Calculations on HfIr3 in Pm-3m (at 2 GPa) with HISS+SOC yield a mean density of states in a window of roughly ±0.2 eV centred on E<sub>F</sub> of 0.429 states/eV per atom, a ⟨v<sub>F</sub>⟩ of 5.907 10⁵ m/s, an arithmetic mean of the Voigt and Reuss shear moduli of 201.7 GPa, a VRH-averaged elastic modulus E of 502.7 GPa, a c<sub>11</sub> of 516.4 GPa and a c<sub>12</sub> of 237.4 GPa.